atomic F adsorbate on a free-standing single layer of WS$_2$, coverage 0.72 per nm²
functional: r2SCAN+rVV10
d$_{min}$(F_ads-S_surf): 1.87 Å

atomic F adsorbate on a free-standing single layer of MoS$_2$, coverage 0.72 per nm²
functional: r2SCAN+rVV10
d$_{min}$(F_ads-S_surf): 1.82 Å